First-principles data

cubic MoBaO3, Nb incorporated on the Ba sublattice, sublattice concentration 1/8 by r2SCAN+D3(BJ)-ATM (remark: doubtful: the cell's symmetry or starting geometry may have kept it from a lower structure) -> near-Fermi-level density of states (DOS, window half-width ≈ 0.4 eV) 0.457 states/eV per atom
Rh6Sc2B (Fm-3m, cubic) by r²SCAN -> calculated band-gap energy 0.00 eV
In2Mg (C2/c, monoclinic) by PBEsol -> lattice parameter a 6.415 Å, cell length b 6.399 Å, unit-cell parameter c 14.09 Å
TaFeSr2O6 (Fm-3m, cubic), N incorporated on the O sublattice, sublattice concentration 1/24 by r²SCAN (remark: not the ground state) -> largest single-site spin moment (m_max) 4.065 Bohr magnetons
parkerite-type Bi2Ni3Se2 by HSE06 -> near-Fermi-level density of states (DOS, window half-width ≈ 0.4 eV) 0.232 states/eV per atom
Bi2YbO4I (P4/mmm, tetragonal), neutral antisite I on the Bi sublattice, 32-site supercell, all Δμ = 0 relative to the elemental phases by r²SCAN (remark: doubtful) -> E_f 3.24 eV
SnSr2I6 (C2/m, monoclinic), freestanding sheet, 2 monolayers by r2SCAN+rVV10 -> electron affinity (EA) 3.60 eV
AlGa5P3Sb3 (Pmm2, orthorhombic), neutral Ga vacancy (site 4 of 5), 24-site supercell, all Δμ = 0 relative to the elemental phases by r2SCAN+D3(BJ) (remark: doubtful: it includes the strain energy of another functional's geometry) -> E_f 4.21 eV